Simulation summary

When a (10-1) slab of NiIrGe2 [P21/c] (ISPIN = 1) is calculated with r2SCAN+rVV10, the E_surf is 1.84 J/m2.
When the (111) surface of MgAuIn [F-43m] is calculated with DFT (PBEsol), the E_surf is 0.78 J/m2.
We ran r2SCAN meta-GGA on a (111) slab of SrLaCuS3 [Pnma] and found that its E_surf is 0.74 J/m2.
When the (103) surface of Mg2TiO4 [P4122] is calculated with DFT (PBEsol) (remark: may be polar), the E_surf is 1.44 J/m2.